Within DFT-PBEsol, a neutral Au vacancy in BaAu2In (space group R-3m) (32-atom cell) is found to have a N(E) within ~0.4 eV of E_F of 0.556 states/eV per atom.
A sheet of Zr3S3Se2Te (space group Cm) (2 layers) was studied in HSEsol (remark: doubtful), where its ionization potential equals 5.57 eV.
A (110) thin film of Mn4FePtNi4 (about 9 Å thick (on the ordered crystal's own axes)) was studied in DFT-r2SCAN, where its calculated E_gap equals 0.00 eV.
The (0 1 0) face of Sc3Ru2Co (space group Cmmm) (13.3 Å film) was studied in DFT-PBEsol, where its work function equals 4.25 eV.
Neutral antisite Ni on the Sc sublattice in L21 ScNi2Ga (32-atom cell) was studied in DFT-r2SCAN, where its N(E) within ~0.4 eV of E_F equals 0.639 states/eV per atom.
B substituting for Ga (site 4 of 5) in Ga5Al3N8 (space group R3m) (5% B) was studied in HSE12, where its calculated largest E_g near the Fermi energy equals 3.967 eV and its calculated electronic gap between occupied and empty levels equals 3.967 eV.
Within DFT-HSE06, a neutral Bi vacancy (site 2 of 2) in Sr8PtBi5 (space group I-4) (28-atom cell) is found to have a N(E) within ~0.4 eV of E_F of 0.145 states/eV per atom.
Na4CdHgSn2Se8 (space group P-42m) was studied in DFT (LDA) (remark: doubtful: it includes the strain energy of another functional's geometry), where its mixing enthalpy with respect to I-42m Na2HgSnSe4 and I-42m Na2CdSnSe4 equals 0.138 meV/atom.
Ca2Pb2Te3S (space group I4/mmm) was studied in MACE-MPA-0 (machine-learned potential), where its G_Hill equals 22.41 GPa, its Young's modulus (Voigt–Reuss–Hill average) equals 56.55 GPa, its highest Γ-point phonon frequency of the simulation cell equals 188.6 1/cm, its Poisson's ratio ν_H in the Hill approximation equals 0.262, its polycrystalline longitudinal elastic wave velocity v_l equals 3.453 km/s and its transverse sound velocity v_t of the polycrystalline aggregate equals 1.961 km/s.
The (11-20) face of Ta3AsP2 (space group P-6m2) (6.6 Å film) was studied in DFT-r2SCAN, where its electron affinity equals 4.45 eV.
Hf4AgPd3Cu4 (space group I4mm) was studied in DFT-PBEsol, where its heat of formation equals -0.43 eV/atom.
The (1 0 1) face of Ti3RhPt2 (space group P4/mmm) (10.9 Å film) was studied in WC (remark: doubtful: it includes the strain energy of another functional's geometry), where its surface energy equals 2.57 J/m².